First-principles data

monoclinic ZrO2 (space group P21/c), complex formed by a H interstitial defect and a substitutional C impurity at the O site (H_i–C_O), charge 0, spin 1/2, on the O site with 3 Zr at a mean 2.09 Å, about C1 symmetry, nucleus: Zr with 6 O at 2.04 to 2.29 Å and 1 C at 2.33 Å, 2.33 Å from the atom with the most spin by HSE06 (remark: this charge is never the stable one; the isotropic part is numerically unsure by about 3 MHz; the isotropic part lacks core polarization) → ⁹¹Zr Fermi contact term A_iso -40.4 MHz
ordered Hf0.5Zr0.5O2 (space group Pc), substitutional La impurity at the Hf site (LaHf), polar orthorhombic phase, Hf and Zr in alternate (001) planes, charge +2, spin 3/2, about C1 symmetry, nucleus: Zr with 7 O at 2.03 to 2.28 Å, 7.65 Å from the atom with the most spin by HSE06 (remark: a lower, rearranged state exists; the defect's images may have set the spin's place; the isotropic part is numerically unsure by about 3 MHz; the isotropic part lacks core polarization) → ⁹¹Zr Fermi contact term A_iso -4.83 MHz
zircon (ZrSiO4), Si vacancy (VSi), charge -3, spin 1/2, about Cs symmetry, nucleus: Zr with 8 O at 1.98 to 2.41 Å, 2.15 Å from the atom with the most spin by DD-PBE0 on HSE06 geometries (remark: this charge is never the stable one; the isotropic part is numerically unsure by about 3 MHz; the isotropic part lacks core polarization) → ⁹¹Zr Fermi contact term A_iso -3.77 MHz